Computed values

compound; symmetry; system; method; result
tetragonal BeSe2Zn; I-42d; -; HSE06; theoretical E_g^dir 3.642 eV
tetragonal BaSSe2; P-421m; uniaxial [100] strain of -2%; GGA-PBEsol; theoretical band gap E_g 0.81 eV